## TiMoN₂ (titanium molybdenum nitride), thin (101̄0)-oriented layer, around 7 angstroms thick, outermost nitrogen swapped out for phosphorus
DFT (PBE) results
electron work function: 4.97 eV